r2SCAN predicts that BeY2SrO5 (Ima2) has a net spin moment of 0.00 μ_B/atom.